| Crystal | Symmetry | System | Method | Remark | Result | experimental value |
|---|---|---|---|---|---|---|
| sulphur trioxide (SO3) | P-42_1c, No. 114 | - | rev-vdW-DF2 | - | median energy of the optical transitions 9.984 eV | - |
| CeIrAl4Si2 | P4/mmm | - | mBEEF | doubtful | formation energy -0.68 eV/atom | - |
| Li2RaGeSe4 | I-42m, No. 121 | under uniaxial strain of -1.6% in the [100] direction | DFT (r2SCAN) | - | mean electron effective mass 0.42 m_e | - |
| UGeSe | I4/mmm | +1.5% uniaxial strain along [001] | DFT (LDA) | - | net magnetic moment 0.60 μB/atom | - |
| Hf2RePt | P4/mmm | - | DFT (LDA) | - | formation energy -0.74 eV/atom | - |
| NbCd3 | Pm-3m, No. 221 | - | DFT (r2SCAN) | - | formation energy 0.11 eV/atom | - |
| La2NiGa10 | I4/mmm, No. 139 | - | DFT (PBE) | - | volume 19.5 Å³/atom | - |
| Ni2AgSn6 | C2/m, No. 12 | (001)-plane biaxial strain: +0.75% | PET-MAD-S 1.6 (machine-learned potential) | - | energy relative to the unstrained cell 0.523 meV/atom; mean in-plane stress, positive in tension 0.517 GPa | - |
| Ce2Se2BrCl | P-4m2 | -2% uniaxial strain along [001] | DFT (PBEsol) | - | mean transverse strain 0.528 % | - |
| In3GaP4 | R-3m, No. 166 | at 6 GPa | DFT (r2SCAN) | doubtful | density of states within about 0.2 eV of the Fermi level 0.429 states/eV per atom | - |
| LaAu4Pb3 | P4/mmm, No. 123 | - | DFT (PBEsol) | without LO-TO splitting | highest zone-center phonon frequency 164 cm-1 | - |
| ZrMoGaC | P3m1, No. 156 | - | MACE-MPA-0 (machine-learned potential) | without LO-TO splitting | highest zone-center phonon frequency 427 cm-1 | - |
| Fe5Sn2Si | Cmmm | - | DFT (PBEsol) | not the ground state | density 9.028 g/cm³; mean distance to the nearest neighbour 2.471 Å; lattice constant a 5.767 Å; lattice constant b 12.04 Å; lattice constant c 5.770 Å; mean distance from the Sn site to its 14 nearest neighbours 2.776 Å | - |
| RuF2Br2 | Cmmm, No. 65 | - | r2SCAN+rVV10 | not the ground state | calculated band gap 0.77 eV | - |
| SbGaO2Se | P4mm, No. 99 | (001)-plane biaxial strain: +0.75% | HSE06+BSE | - | median energy of the optical transitions 4.588 eV | - |
| RbBr | R3m | - | hybrid DFT (HSE06) | - | calculated smallest direct gap 5.231 eV; hole mass (harmonic mean over directions) 1.622 m_e | RbBr (rocksalt, Fm-3m): band gap = 7.4 eV |